Q: What does HSE06 give for ordered W0.75Mo0.25Si2 in P4/mmm?
A: The density of states within about 0.4 eV of the Fermi energy is 0.059 states/eV per atom.

Task: estimate the BEEF-vdW result for Al1 Ga2 Sb3 in F222.
Answer: density of states within about 0.4 eV of the Fermi energy 0.427 states/eV per atom

Q: What does PBEsol give for Ca1 Pt3 Y2 in P4/mmm?
A: The density of states within about 0.4 eV of the Fermi energy is 0.460 states/eV per atom and the ω_max(Γ) of the simulation cell is 219.6 cm-1.

Task: estimate the PBEsol result for Bi3 Cd3 S2 Sc3 Se1 in Cm.
Answer: density of states within about 0.4 eV of the Fermi energy 0.454 states/eV per atom

Q: What does r2SCAN give for Fe6 Hf2 Ta3 Zr1 in Cmmm?
A: The density of states within about 0.4 eV of the Fermi energy is 0.681 states/eV per atom, the spin polarisation of the electronic states near the Fermi level is 22.35 % and the max. atomic spin moment m_s is 1.344 μ_B.

Task: estimate the PBEsol result for Cr1 Ni5 in Cmmm.
Answer: density of states within about 0.4 eV of the Fermi energy 1.489 states/eV per atom, spin polarisation of the electronic states near the Fermi level 20.17 % and max. atomic spin moment m_s 1.126 μ_B

Q: What does optB88-vdW give for Bi1 Hf1 Sb1 in P4/nmm?
A: The density of states within about 0.4 eV of the Fermi energy is 0.379 states/eV per atom.

Q: What does MS-B86bl give for Al8 Cu1 Rh1 W2 in P312?
A: The density of states within about 0.4 eV of the Fermi energy is 0.505 states/eV per atom.